Computed values

Task: estimate the RPBE ΔSCF on r2SCAN+rVV10 geometries result for a surface Cu atom (bonded to 9 Cu, and to O of the adsorbate; 0.1 Å above the adsorbate-free surface's top heavy atom; one of 2 alike) beside the adsorbed product of the step OH* → O* + H* (earlier: OH is adsorbed alone) on bare Cu(111) surface (coverage 1.14 per nm²) (remark: the product may have lower forms).
Answer: Cu 2p3/2 core-level binding energy relative to E$_{F}$ (calibrated against one experimental peak) 932.42 eV and Cu 2p3/2 binding energy shift relative to the substrate peak -0.39 eV